Simulation summary

- Hg2Cd3Se5 [R-3m]: r2SCAN+rVV10 magnetic moment 0.00 μB/atom